Compound & Case & Method & Remark & Result \\
\hline
reaction H2* → 2 H* on Ru(0001) precovered with 2.5 chd per nm² & 1.59 nm² cell, chd: 1,3-cyclohexadiene & r2SCAN+rVV10//rev-vdW-DF2 & the same calculation in rev-vdW-DF2 missed its lab check on clean surfaces' barriers & reverse Ea relative to isolated adsorbed products 0.77 eV; TS energy vs. gas-phase reactant -0.42 eV \\
reaction of adsorbed SiH₄ with adsorbed F to give adsorbed SiH₃ and adsorbed HF on Mo(110) pre-covered with 10.7 F atoms per nm² & simulation cell of 1.12 nm² in the surface plane & optB88-vdW//rev-vdW-DF2 & the same calculation in rev-vdW-DF2 missed its lab check on clean surfaces' barriers; an adsorbed state may be short-lived; the layer rearranges into a higher form than its reference, and a lower one may exist; the layer has a lower arrangement that the search missed; the barrier may be too high, as the path starts above the reactants' lowest state; only an estimate, as no saddle converged & reverse Ea relative to isolated adsorbed products 1.39 eV \\
dissociation of adsorbed (CH₃)₃CN into adsorbed CH₃C(CH₂)(CH₃)N and H on N-covered, Si-terminated tetragonal MoSi₂(112) (7.3 N nm⁻²) & simulation cell of 1.24 nm² in the surface plane & rev-vdW-DF2 & this method missed its lab check on clean surfaces' barriers; the surface itself rearranges; the layer rearranges into a higher form than its reference, and a lower one may exist; the layer has a lower arrangement that the search missed; may include a further rebuilding of the surface & reverse Ea relative to isolated adsorbed products 2.41 eV \\
the reaction CN* → C* + N* on Rh(111) precovered with 4.0 C per nm² & 1.01 nm² cell & optB88-vdW//rev-vdW-DF2 & the same calculation in rev-vdW-DF2 missed its lab check on clean surfaces' barriers & reverse Ea relative to isolated adsorbed products 1.58 eV; transition-state destabilization relative to the clean surface, both energies referenced to the gas (positive = less stable) 0.78 eV \\